{"formula": "tetragonal LiPd2Ga", "sg": "I4/mmm, No. 139", "xc": "phonons alone in r2SCAN, at 300 K", "electron mean free path λ at 300 K (r2SCAN) [nm]": 25.2}
{"formula": "rhombohedral Mg2Ni9Zn2Ga6", "sg": "R-3m, No. 166", "xc": "phonons alone in r2SCAN, at 300 K", "electron mean free path λ at 300 K (r2SCAN) [nm]": 11.7}
{"formula": "trigonal Hf6CN", "sg": "P-31c, No. 163", "xc": "phonons alone in r2SCAN, at 300 K", "electron mean free path λ at 300 K (r2SCAN) [nm]": 2.0}
{"formula": "orthorhombic HoAlB4", "sg": "Cmmm, No. 65", "xc": "phonons alone in r2SCAN, at 300 K", "electron mean free path λ at 300 K (r2SCAN) [nm]": 24.1}
{"formula": "monoclinic La2Ni2I", "sg": "C2, No. 5", "xc": "phonons alone in r2SCAN, at 300 K", "electron mean free path λ at 300 K (r2SCAN) [nm]": 2.4}
{"formula": "antiperovskite Lu3InN", "sg": "Pm-3m, No. 221", "xc": "phonons alone in r2SCAN, at 300 K", "electron mean free path λ at 300 K (r2SCAN) [nm]": 9.9}
{"formula": "tetragonal SrRhGa2Al4", "sg": "P4/mmm, No. 123", "xc": "phonons alone in r2SCAN, at 300 K", "electron mean free path λ at 300 K (r2SCAN) [nm]": 13.3}
{"formula": "rhombohedral LuHfN2", "sg": "R-3m, No. 166", "xc": "phonons alone in r2SCAN, at 300 K", "electron mean free path λ at 300 K (r2SCAN) [nm]": 9.6}
{"formula": "rhombohedral Hf3Be4C5", "sg": "R-3m, No. 166", "xc": "phonons alone in r2SCAN, at 300 K", "electron mean free path λ at 300 K (r2SCAN) [nm]": 8.0}
{"formula": "Ni2CuAl", "sg": "I4/mmm", "xc": "phonons alone in r2SCAN, at 300 K", "electron mean free path λ at 300 K (r2SCAN) [nm]": 25.1}
{"formula": "tetragonal BaPt3Si", "sg": "P4mm, No. 99", "xc": "phonons alone in r2SCAN, at 300 K", "electron mean free path λ at 300 K (r2SCAN) [nm]": 27.7}
{"formula": "tetragonal Ni5Cu2Be5Zn2", "sg": "P4/mmm, No. 123", "xc": "phonons alone in r2SCAN, at 300 K", "electron mean free path λ at 300 K (r2SCAN) [nm]": 20.6}